- a-InGaZnO4, O atom (neighbours Ga at 1.87 Å (which has 4 O), In at 2.09 Å (6 O), In at 2.22 Å (6 O)), quenched, defect-free, sample ID 8, 1 eV broadening applied, energy calibrant: measured ZnO peak: LAK with a full core hole on r2SCAN geometries (remark: not checked against measurements; a learned potential made the glass) peak cross-section of the O K-edge absorption (1st of 3 peaks) 0.73 Mb, peak cross-section of the O K-edge absorption (2nd of 3 peaks) 1.01 Mb, peak cross-section of the O K-edge absorption (3rd of 3 peaks) 0.41 Mb
- amorphous gallium zinc oxide with an atomic Ga:Zn ratio of 5:1, O atom (neighbours Ga at 1.80 Å (which has 4 O), Ga at 1.82 Å (4 O), Zn at 1.97 Å (5 O)), quenched, defect-free, sample ID 7, 1 eV broadening applied, energy calibrant: measured ZnO peak: LAK with a full core hole on r2SCAN geometries (remark: not checked against measurements; a learned potential made the glass) peak cross-section of the O K-edge absorption (1st of 3 peaks) 0.91 Mb, peak cross-section of the O K-edge absorption (2nd of 3 peaks) 0.90 Mb, peak cross-section of the O K-edge absorption (3rd of 3 peaks) 0.49 Mb
- amorphous indium gallium oxide with an atomic In:Ga ratio of 1:5, O atom (neighbours Ga at 1.82 Å (which has 4 O), Ga at 1.90 Å (5 O), Ga at 1.92 Å (5 O)), quenched, defect-free, sample ID 8, 1 eV broadening applied, energy calibrant: measured ZnO peak: r2SCAN with a full core hole (remark: not checked against measurements; a learned potential made the glass) peak cross-section of the O K-edge absorption (1st of 2 peaks) 0.90 Mb, peak cross-section of the O K-edge absorption (2nd of 2 peaks) 1.33 Mb
- amorphous In-Ga-Zn oxide (In:Ga:Zn = 2:1:3), O atom (neighbours Ga at 1.98 Å (which has 5 O), Zn at 2.02 Å (6 O), In at 2.22 Å (5 O), In at 2.30 Å (6 O)), defect-free, quenched sample 3, 1 eV broadening, energy scale calibrated to ZnO's measured peak: r2SCAN with half a core hole (remark: not checked against measurements; a learned potential made the glass) peak cross-section of the O K-edge absorption (1st of 4 peaks) 0.78 Mb, peak cross-section of the O K-edge absorption (2nd of 4 peaks) 1.07 Mb, peak cross-section of the O K-edge absorption (3rd of 4 peaks) 0.86 Mb, peak cross-section of the O K-edge absorption (4th of 4 peaks) 0.65 Mb